Calculated properties

- LaYO2 [No. 166]: r²SCAN-L calculated band gap 0.0 eV
- HfPd3, (0001) film, about 12 Å thick, with Ni for the outermost Pd: GGA-PBEsol mean nearest-neighbour (NN) spacing 2.632 Å, thickness t measured between outermost atomic centres 8.781 Å, dNN between a substituted site and the rest of the film 2.519 Å
- GaAl5As4Sb2 [No. 3], selenium incorporated on the arsenic sublattice (site 3 of 3), 6.25% Se: HSE calculated max. energy gap near EF 1.330 eV, calculated energy gap between occupied and unoccupied states 0.000 eV
- VNi [No. 129], (101) slab, 10.3 Å film: r²SCAN+rVV10 DOS within ~0.2 eV of EF 1.059 states/eV per atom
- Al3P2As [P21], C substituting for P (site 2 of 2), 1 in 16: HSE calculated max. energy gap near EF 2.354 eV, calculated energy gap between occupied and unoccupied states 0.000 eV
- monazite-type lanthanum orthoarsenate [No. 14], neutral arsenic vacancy defect, 24-atom cell, from the pure elements: GGA-PBEsol formation energy 7.2 eV
- Co3GaAl2 [P4/mmm], Pb substituting for Ga, 1 in 4: GGA-PBEsol DOS within ~0.4 eV of EF 0.584 states/eV per atom, spin polarization around the Fermi energy 11.36 %, total spin moment per cell 1.823 μB, largest local magnetic moment (spin contribution) 0.250 μB
- SrUSe2O8 [No. 2]: PBEsol+U calculated max. energy gap near EF 3.053 eV, calculated energy gap between occupied and unoccupied states 3.053 eV
- Ba2Ag2Sn, thin (010)-oriented layer, about 13 Å thick (on the ordered crystal's own axes): r²SCAN vacuum work function 2.8 eV
- Ta3B2 [No. 127], tellurium incorporated on the boron sublattice, 1 in 12: optB88-vdW DOS within ~0.4 eV of EF 0.272 states/eV per atom
- BaPdAg2In4 [R-3m]: r²SCAN+SOC (remark: doubtful) DOS within ~0.2 eV of EF 0.374 states/eV per atom
- Ti2IrGe2 [No. 12], antimony incorporated on the germanium sublattice (4-fold site), 1 in 12: HSE DOS within ~0.4 eV of EF 0.415 states/eV per atom